Calculated properties

We ran RPBE//rev-vdW-DF2 on BOC(CH$_{3}$)(CHC(CH$_{3}$)(O))_ad → acac_ad + B_ad on iridium (111) (acac: acetylacetonate) and found that its activation barrier from the adsorbed reactant is 1.60 eV. When breakdown of Hf(HCl)(NH$_{2}$)Cl$_{3}$ already adsorbed on Hf/N-terminated HfN(100) into Hf(NH$_{2}$)Cl$_{3}$* and HCl* is calculated with rev-vdW-DF2 (remark: this method missed its lab check; the program warned about an electronic state; freeing the products takes more than this barrier; a reactant or product has no intact minimum), the activation barrier from the adsorbed reactant is 0.20 eV. We ran optB88-vdW//rev-vdW-DF2 on the reaction CH2C(C)O* → CHC(C)O* + H* on Mo(111) (remark: the same calculation in rev-vdW-DF2 missed its lab check) and found that its activation barrier from the adsorbed reactant is 1.07 eV. When the reaction CH2CH* → C2H2* + H* on Ru(10-15) is calculated with RPBE//rev-vdW-DF2, the activation barrier from the adsorbed reactant is 0.32 eV. When the reaction CH3CHC* → CH2CHC* + H* on Si-terminated tetragonal MoSi2(112) is calculated with optB88-vdW//rev-vdW-DF2 (remark: the same calculation in rev-vdW-DF2 missed its lab check; the surface itself rearranges), the activation barrier from the adsorbed reactant is 0.62 eV. When the bond scission of adsorbed CH$_{2}$NC(CH$_{3}$)NC that gives CHNC(CH$_{3}$)NC* and H* on cobalt (0001) is calculated with optB88-vdW//rev-vdW-DF2 (remark: the same calculation in rev-vdW-DF2 missed its lab check), the activation barrier from the adsorbed reactant is 0.42 eV. When the reaction CCCCC* → CCC* + C2* on Si-terminated IrSi(011) (axes b < a < c) is calculated with RPBE//rev-vdW-DF2, the activation barrier from the adsorbed reactant is 1.47 eV. When breakdown of SiH$_{2}$CH$_{2}$CHCH$_{2}$ already adsorbed on Ni/Si-terminated NiSi(111) into CH$_{2}$CHCH$_{2}$* and SiH$_{2}$* is calculated with r2SCAN+rVV10//rev-vdW-DF2 (remark: the same calculation in rev-vdW-DF2 missed its lab check), the activation barrier from the adsorbed reactant is 0.82 eV. When bond cleavage in Ta(NH$_{3}$)Cl$_{4}$* yielding Ta(NH$_{3}$)Cl$_{3}$* + Cl* on ε-TaN(10-11) terminated by N atoms is calculated with optB88-vdW//rev-vdW-DF2 (remark: the same calculation in rev-vdW-DF2 missed its lab check; the saddle is mainly another motion than the bond's breaking), the activation barrier from the adsorbed reactant is 0.15 eV. We ran rev-vdW-DF2 on SiF$_{4}$(ads) → SiF$_{3}$(ads) + F(ads) on Si-terminated RhSi(011) (MnP type, axes b < a < c) (remark: this method missed its lab check) and found that its activation barrier from the adsorbed reactant is 0.69 eV and its energy of the transition state relative to the gas-phase reactant is 0.46 eV. We ran optB88-vdW//rev-vdW-DF2 on the reaction CH3CH2CHC* → CH3CHCHC* + H* on Sc/Si-terminated ScSi(010) (axes c < a < b) (remark: the same calculation in rev-vdW-DF2 missed its lab check; the program warned about an electronic state) and found that its activation barrier from the adsorbed reactant is 0.82 eV. We ran optB88-vdW//rev-vdW-DF2 on the reaction Ti(CH2)* → Ti* + CH2* on Si-terminated C49-TiSi2(021) (axes a < c < b) (remark: the same calculation in rev-vdW-DF2 missed its lab check; the saddle has no imaginary mode on a rigid slab; an earlier saddle may be higher) and found that its activation barrier from the adsorbed reactant is 0.27 eV. When hydrogen abstraction from Ta(CH$_{3}$CH(CH$_{2}$)CH$_{3}$)(CH$_{3}$)$_{3}$Cl* by the Al-terminated Al$_{3}$Ta(110) surface to form Ta(CH$_{3}$C(CH$_{2}$)CH$_{3}$)(CH$_{3}$)$_{3}$Cl* and H* is calculated with optB88-vdW//rev-vdW-DF2 (remark: the same calculation in rev-vdW-DF2 missed its lab check; further bonds break past the saddle), the activation barrier from the adsorbed reactant is 1.04 eV. We ran rev-vdW-DF2 on the reaction Ti(N(CH3)2)2(NH3)* → Ti(N(CH3)2)2(NH2)* + H* on N/Ti-terminated TiN(100) (remark: this method missed its lab check; the barrier may be too low, as DFT didn't follow the whole path) and found that its activation barrier from the adsorbed reactant is 0.44 eV. We ran r2SCAN+rVV10//rev-vdW-DF2 on the reaction Si2* → 2 Si* on Ni-terminated δ-Ni2Si(100) (axes b < a < c) (remark: the same calculation in rev-vdW-DF2 missed its lab check; the saddle has no imaginary mode on a rigid slab) and found that its activation barrier from the adsorbed reactant is 0.46 eV. We ran r2SCAN+rVV10//rev-vdW-DF2 on CH$_{3}$CH* → CH$_{2}$CH* + H* on Co/Si-terminated CoSi$_{2}$(110) (remark: the same calculation in rev-vdW-DF2 missed its lab check) and found that its activation barrier from the adsorbed reactant is 0.44 eV. When the CCHCHC(C)O* fragmentation step giving CHCHC* + CCO* on an Rh(211) slab is calculated with optB88-vdW//rev-vdW-DF2 (remark: the same calculation in rev-vdW-DF2 missed its lab check), the activation barrier from the adsorbed reactant is 1.04 eV. When breakdown of AlH$_{2}$(CH$_{3}$) already adsorbed on Al/Sc-terminated Al$_{3}$Sc(111) into AlH$_{2}$* and CH$_{3}$* is calculated with optB88-vdW//rev-vdW-DF2 (remark: the same calculation in rev-vdW-DF2 missed its lab check), the activation barrier from the adsorbed reactant is 0.82 eV and the energy of the transition state relative to the gas-phase reactant is -1.11 eV. When the bond scission of adsorbed CH$_{3}$C(CH$_{3}$)O that gives CH$_{3}$CCH$_{3}$* and O* on tungsten (110) is calculated with RPBE//rev-vdW-DF2, the activation barrier from the adsorbed reactant is 0.19 eV and the energy of the transition state relative to the gas-phase reactant is -0.54 eV. When the reaction SiI2N(C(CH3)(NCH3))(CH3)* → SiIN(C(CH3)(NCH3))(CH3)* + I* on Ru/Si-terminated CsCl-type RuSi(110) is calculated with RPBE//rev-vdW-DF2 (remark: the saddle has no imaginary mode on a rigid slab), the activation barrier from the adsorbed reactant is 0.38 eV. When the fragmentation of surface-bound Al(CH$_{3}$CH(CH$_{2}$)CH$_{3}$)3Cl into Al(CH$_{3}$CH(CH$_{2}$)CH$_{3}$)2Cl and CH$_{3}$CH(CH$_{2}$)CH$_{3}$ adsorbates on the (110) face of NiAl with a mixed aluminum–nickel top layer is calculated with r2SCAN+rVV10//rev-vdW-DF2 (remark: the same calculation in rev-vdW-DF2 missed its lab check; only an estimate, as no saddle converged), the activation barrier from the adsorbed reactant is 0.35 eV. We ran r2SCAN+rVV10//rev-vdW-DF2 on Al–ligand bond cleavage on Al-terminated RuAl(100) (Al(N(CH$_{3}$)$_{2}$)Cl* → AlCl* + N(CH$_{3}$)$_{2}$*) (remark: the same calculation in rev-vdW-DF2 missed its lab check) and found that its activation barrier from the adsorbed reactant is 1.39 eV. When the reaction Al(CH3)2Cl* → Al(CH3)2* + Cl* on Al-terminated θ-CuAl2(001) precovered with 2.2 acac per nm² (1.83 nm² cell, acac: acetylacetonate) is calculated with RPBE//rev-vdW-DF2 (remark: the surface itself rearranges; the layer has a lower arrangement that the search missed; the saddle has no imaginary mode on a rigid slab; the reactant is unbound in this method, so this means little), the activation barrier from the adsorbed reactant is 0.98 eV. We ran rev-vdW-DF2 on the reaction Mo(NH)(OH)Cl2* → Mo(OH)Cl2* + NH* on Mo/N-terminated β-Mo2N(001) (remark: this method missed its lab check; the program warned about an electronic state) and found that its activation barrier from the adsorbed reactant is 1.40 eV. When SiClF$_{2}$* → SiF$_{2}$* + Cl* on the Si-terminated NbSi$_{2}$(10-12) surface is calculated with RPBE//rev-vdW-DF2, the activation barrier from the adsorbed reactant is 0.20 eV. We ran optB88-vdW//rev-vdW-DF2 on the elementary step SiI$_{3}$CH$_{3}$* → SiI$_{2}$CH$_{3}$* + I* on the Si-terminated (210) surface of TiSi (cell with b < c < a) (remark: the same calculation in rev-vdW-DF2 missed its lab check; an adsorbate has partly split; the saddle is mainly another motion than the bond's breaking; the top lies below the separated reactants or products) and found that its activation barrier from the adsorbed reactant is -0.01 eV. When the reaction acac* → CH3C(O)CHC(CH2)O* + H* on Si-terminated NiSi2(111) (acac: acetylacetonate) is calculated with r2SCAN+rVV10//rev-vdW-DF2 (remark: the same calculation in rev-vdW-DF2 missed its lab check), the activation barrier from the adsorbed reactant is 0.58 eV. When the CH$_{3}$C(CH)NC(CH$_{3}$)(O)NC(CH$_{2}$)CH$_{2}$* fragmentation step giving CH$_{3}$C(CH)NC(CH$_{3}$)O* + CH$_{2}$C(CH$_{2}$)N* on an Cu(111) slab is calculated with rev-vdW-DF2 (remark: this method missed its lab check), the activation barrier from the adsorbed reactant is 0.34 eV. We ran rev-vdW-DF2 on the reaction Pt(MeCp)(CH3)3* → Pt(MeCp)(CH2)(CH3)2* + H* on Si-terminated PtSi(011) (axes b < a < c) (remark: this method missed its lab check) and found that its activation barrier from the adsorbed reactant is 1.51 eV and its energy of the transition state relative to the gas-phase reactant is 0.49 eV. When the reaction AlH2(N(CH3)3)* → AlH(N(CH3)3)* + H* on Al-terminated γ-TiAl(110) is calculated with optB88-vdW//rev-vdW-DF2 (remark: the same calculation in rev-vdW-DF2 missed its lab check), the activation barrier from the adsorbed reactant is 0.21 eV.